DFT results

half-Heusler LiCdP (F-43m)
functional: r2SCAN+rVV10
atomic volume: 18.7 Å^3/atom

beta-HGaO2, +2% (001) biaxial strain
functional: GW (G₀W₀@PBEsol)
calculated minimum direct energy gap: 5.053 eV
measured: HGaO2 (α, Pnma): optical gap = 5.27 eV (direct allowed transition, sol-gel dip-coated film on quartz, UV-VIS absorption)

InLiTe2 (P3m1)
functional: SCAN
calculated band-gap energy: 0.27 eV
measured: InLiTe2 (chalcopyrite, I-42d): band gap = 1.46 eV

Cd4Mg3SeTe6 (Cm)
functional: LAK
calculated band-gap energy: 2.01 eV

SnSi2O6 (C2)
functional: PBE
atomic volume: 14.0 Å^3/atom

NbZr4N5 (R-3m)
functional: SevenNet-l3i5 (machine-learned potential)
K0: 253 GPa

Co3TaLi4O8 (R-3m), -4.5% [0001] uniaxial strain, lateral dimensions fixed
functional: PBEsol
maximum local spin moment: 2.674 μ_B
uniaxial normal stress (compression negative): -10.92 GPa

Hf6S10TeSe, atomically thin sheet
functional: HSE06
ionization energy: 6.18 eV

Mo2TiHfCN3 (P3m1), +3.6% [1-100] uniaxial strain, lateral dimensions fixed
functional: PBE
calculated band-gap energy: 0.00 eV

CrTi2ZrC4 (C2/m)
functional: PBEsol
atomic volume: 10.2 Å^3/atom

HfSi5N8 (Pm), fixed GeSi5N8 cell
functional: HSE06@PBE
calculated band-gap energy: 4.55 eV

VSe2 (P-3m1)
functional: PBE+D3(BJ)
cell parameter a: 3.293 angstrom
cell length c: 5.992 angstrom
ρ_calc: 6.165 g/cc
nearest-neighbor distance averaged over all atoms: 2.468 angstrom
minimum first-shell distance around Se: 2.468 angstrom
d_max from Se to its first coordination shell: 2.468 angstrom
measured: a = 3.36, c = 6.13 Å (CdI2 type (C6))